formula  system  method  remark  result
interstitial oxygen in amorphous InGaZnO$_4$ quenched at 3 K/ps  at a site where it rests at charge 0 as a peroxide ion, with O bonded to Zn at 2.05 Å, In at 2.24 Å, In at 2.26 Å, and O bonded to In at 2.13 Å, In at 2.17 Å, Fermi level at the conduction band minimum, against ½O2  DD-PBE0  a learned potential made the glass; not checked against measurements, and a related check on crystals missed; one site in one model  formation energy (charge 0) 0.99 eV
Ca/W co-doped tetragonal ZrO$_2$ (P42/nmc) with 6.25% Ca and 6.25% W on the cation sites  stress-free, one quasi-random Zr28Ca2W2O64 cell  DFT (LDA)  not checked against measurements  shortest edge of the pseudocubic cell 5.038 Å; middle edge of the pseudocubic cell 5.072 Å; longest edge of the pseudocubic cell 5.110 Å
P–Cs pair (neutral atoms, isolated)  lowest electronic state found, spin-unrestricted  scalar-relativistic MP2  unlike r2SCAN's  net number of unpaired spins (0.6 Å apart) 4; net number of unpaired spins (1 Å apart) 0.00; net number of unpaired spins (2.4 Å apart) 0.00
gaseous WO2(OtBu)2  -  PBE0-D3(BJ)  -  dipole moment 4.67 D; HOMO energy -8.36 eV; calculated HOMO-LUMO gap 7.49 eV; zero-point energy 678.3 kJ/mol; standard entropy at 298 K 552 J/(mol K); harmonic wavenumber of the strongest infrared band 999 cm-1
amorphous In-Ga-Zn oxide (In:Ga:Zn = 2:2:1)  O atom (bonded to 1 In and 2 Ga at 1.88 to 2.14 Å), defect-free, quenched sample 6  DFT (r2SCAN)  such values missed their lab check; a learned potential made the glass  quadrupole coupling C_Q of ¹⁷O 6.23 MHz; field-gradient asymmetry η 0.29
NO on clean Pt(111)  coverage 0.94 per nm², intact  rev-vdW-DF2  -  shortest bond from adsorbate N to surface Pt 2.07 Å
gas-phase electron-impact dissociative ionization e + W(O)H → WO⁺ + H + 2e  -  B2GP-PLYP-D3(BJ)//ωB97X-D3(BJ)  not checked against measurements  thermochemical threshold energy at 0 K 10.47 eV
Al dangling bond (backed by three N) near the interface of Si$_3$N$_4$ on the polar faces of Al$_{0.25}$Ga$_{0.75}$N  0.7 Å into the Al0.25Ga0.75N from interface 1, the metal face, (0001), of Al0.25Ga0.75N against Si3N4, total charge +1, reaction: Al-H + H on an anion → bare Al + H2  HISS  one path at one site in one model; not checked against measurements  energy of the initial state relative to the neutral dangling bond alone, H2 in the gas and a hole at the valence edge of Al0.25Ga0.75N -4.50 eV; energy of the transition state relative to the neutral dangling bond alone, H2 in the gas and a hole at the valence edge of Al0.25Ga0.75N -3.35 eV; energy of the final state relative to the neutral dangling bond alone, H2 in the gas and a hole at the valence edge of Al0.25Ga0.75N -3.54 eV